Compound & System & Functional & Remark & Polarization estimated from nominal ionic charges [μC/cm²] \\
\hline
perovskite CaTiO3:Nd,Al (3 Nd_Ca + 3 Al_Ti per 8 f.u.) & P1, one SQS, σij = 0, pseudocubic frame with a ≤ b ≤ c & DFT-PBEsol & not checked against measurements; the perovskite cell's tilts and polarity may come from its cation order; the cell is polar, so this may be a frozen ferroelectric's response; includes local shifts around the defects & 6.5 \\
perovskite SrZrO3:Ga,F (1 Ga_Zr + 1 F_O per 8 f.u.) & most favorable arrangement found, cell and ions relaxed, space group P1, referred to pseudo-cubic axes a ≤ b ≤ c & DFT (LDA) & not checked against measurements; the cell is polar, so this may be a frozen ferroelectric's response; includes local shifts around the defects & 1.6 \\
8-formula-unit perovskite CaTiO3 cell containing 1 Ga and 1 Ta in place of Ti atoms & most favorable arrangement found, cell and ions relaxed, space group P1, referred to pseudo-cubic axes a ≤ b ≤ c & DFT-PBEsol & not checked against measurements; the cell is polar, so this may be a frozen ferroelectric's response; includes local shifts around the defects & 3.9 \\
anatase-phase TiO2 in which 1 Nd and 1 Ta replace Ti atoms in a cell of 16 formula units & most favorable arrangement found, cell and ions relaxed, space group Pm, axes referred to ideal anatase, a ≤ b & DFT (LDA) & not checked against measurements; functionals disagree on whether it's polar; the cell is polar, so this may be a frozen ferroelectric's response; includes local shifts around the defects & 6.2 \\